Simulation summary

When ordered HfTa0.5Nb0.5C2 (P2/m, #10) is calculated with DFT-PBE, the cell length a is 5.575 Å, the cell length b is 3.217 Å and the c is 5.593 Å. We ran r²SCAN+D3(BJ) on ordered WS1.5Se0.5 (P-3m1, #164) and found that its cell length a is 3.200 Å and its c is 25.15 Å. We ran DFT-PBEsol on Ti-site vanadium in sodium copper titanium sulfide (Na2CuTiS4) (P-6m2, #187) (1 in 4) and found that its cell length a is 3.965 Å, its c is 11.83 Å, its average nearest-neighbor distance at the 5-coordinate dopant site is 2.224 Å and its change in average atomic volume is -1.014 %. When Cd3ZnS2Se2 (P3m1) is calculated with DFT-r2SCAN, the cell length a is 4.148 Å and the c is 13.75 Å.